DFT results

HSE06 on r²SCAN geometries gives a Zn atom (bonded to 4 O; 3.84 Å from the defect) at an O vacancy holding one H (charge +1; as H on metal; the missing O was bonded to 2 In and 1 Ga; nearest metals In at 2.1 Å, In at 2.2 Å, Ga at 2.9 Å, Zn at 3.8 Å and Zn at 4.1 Å) in a-InGaZnO4 (low density, 5.53 g/cc) (remark: such values missed their lab check; a learned potential made the glass) a ⁶⁷Zn quadrupolar coupling constant C_Q of -8.8 MHz.

rev-vdW-DF2//r²SCAN+rVV10 predicts that the etch reaction Co(s) + Htfac(g) → Co(tfac)(g) + 0.5 H2(g) (tfac = trifluoroacetylacetonate) of bulk cobalt in P63/mmc (remark: only r2SCAN+rVV10 has a lab check's verdict) has an energy of the overall reaction per atom removed of 3.06 eV.

PBEsol gives V_AlV_Y in Al2Y in Fd-3m (remark: not checked against measurements) a pairing energy for Al vacancy and Y vacancy (positive if bound) of 0.25 eV.

ωB97M-V/C-PCM//B3LYP-D4 predicts that the aqueous-phase HOCl oxidation of the Si(SiH3)F2-SiH3 cluster model of Si at its Si-Si bond (3 extra explicit H2O, [etchant] = 1 M, multistep oxidation pathway) (remark: this method missed its lab check) has a Gibbs free energy of the reactant complex relative to the separated reactants at 25 °C of 20.7 kJ mol⁻¹, a free energy of the adduct intermediate relative to the isolated reactants at 25 °C of 47.1 kJ mol⁻¹, a Gibbs energy of the second transition state relative to the separated reactants (Si-O forms, Si-Si breaks and O-Cl breaks, 25 °C) of 77.6 kJ/mol and a ΔG(separated reactants → product complex) at 25 °C of -456.4 kJ mol⁻¹.

r²SCAN+rVV10 gives the reaction Hf(OiPr)4 → C12H27HfO4* + H* (by C-H scission; Hf(OiPr)4 = tetraisopropoxohafnium) at a full inhibitor layer of butanethiol (bound by BuSH → C4H9* + S* + ½ H2; 2.7 per nm²), less one molecule per cell, on clean (110) surface of tungsten (A = 1.48 nm² per cell) (remark: not checked against measurements; no path to this product was searched; the inhibitors move aside, over an unknown barrier) a reaction energy from the separated reactants to the adsorbed products of -2.43 eV.

r²SCAN ΔSCF on r²SCAN+rVV10 geometries predicts that a C atom (bonded to 3 C and La; one of 3 alike) of intact adsorbed La(iPrCp)3 on α-cristobalite SiO2(101) with 4.9 single silanols per nm² (coverage 0.61 per nm²) (remark: not checked against measurements; less sure, as electrons probably drifted into a level that the hole pulls down) has a core-level C 1s binding-energy shift (relative to C bonded to 3 C and La in gaseous La(iPrCp)3) of -0.36 eV and a final-state (screening) part of the C 1s shift (relative to C bonded to 3 C and La in gaseous La(iPrCp)3) of -0.57 eV.

r²SCAN with HSE06 band edges predicts that substitutional Ta on the Hf site in ordered Hf0.5Zr0.5O2 in Cmmm (remark: a further charge may be stable; this method missed its lab check) has a highest stable charge q of 1 e.

r2SCAN predicts that an O atom (bonded to 2 In and 2 Zn; 2.74 Å from the defect) at an O vacancy (charge +2; the missing O was bonded to 4 In and 1 Zn; nearest metals Zn at 2.2 Å, In at 2.5 Å, In at 2.6 Å, In at 2.7 Å and In at 2.8 Å) in a-InZnO (In:Zn = 5:1) (remark: not checked against measurements; a learned potential made the glass; without the cell's charged background, about 0.2 eV higher per unit of positive charge; with the core hole its sign may differ) has an initial-state oxygen 1s core-electron binding energy minus its mean value in the film without defects of 0.44 eV and a ΔE_B(O 1s, initial state) with respect to the same site in the defect-free cell of 0.56 eV.

LC-ωPBE-D3(BJ)/SMD//B3LYP-D4 gives the aqueous cleavage of the Ge-H bond of GeH(GeH3)2-H (a cluster model of germanium) by water (helped by H3PO4) (direct mechanism with no adduct intermediate, 3 additional explicit waters, etchant concentration 1 mol/L) (remark: this method missed its lab check; the change with temperature is unreliable; ωB97M-V's barriers for Ge and SiGe are far above those from measured etch rates) a log10 of the Eyring rate constant per bond (s⁻¹) at 80 °C and 1 M etchant of -12.1 and a log10 of the Eyring rate constant per bond (s⁻¹) at 160 °C and 1 M etchant of -9.3.

HSE06 gives substitutional Cu on the Ge site in tetragonal GeO2 (charge -1, spin 1, about D2h symmetry, nucleus: O with 2 Ge at 1.84 Å and 1 Cu at 1.96 Å, 1.96 Å from the atom with the most spin, mean of 2 alike) an atomic p spin population ρ_p (PAW sphere) of 0.094 electrons.

r²SCAN+rVV10 predicts that the etch step (*C)3SiH + H2O(g) + H2O(g) → (*C)3Si(OH) + H2(g) + H2O(g) (H2O replacing H, with a second H2O as the proton's relay) on H-terminated 4H-SiC(0001) (one H per surface Si atom) (simulation cell of 0.98 nm²) (remark: on the hexagonally stacked one of this polytype's two terraces) has a vacuum-referenced energy of the slab's highest occupied state after reaction and desorption of any volatile product of -6.02 eV, a lowest unoccupied energy level of the slab relative to vacuum after the reaction step and removal of any gaseous product of -3.20 eV and a Δμ_⊥ per cell (outward positive, post-step minus pre-step surface, any gas product gone) of 0.06 e Å.

r2SCAN predicts that scandium-doped Hf0.5Zr0.5O2 in the polar Pca2_1 phase, Sc on 6.25% of cation sites with compensating V_O on 1.56% of O sites (coherent with the (111) plane of the polar phase at +2% biaxial strain, in its own most stable orientation, one SQS supercell (Hf15Zr15Sc2O63)) (remark: not checked against measurements) has a calculated E_g (counting any defect levels) of 3.99 eV.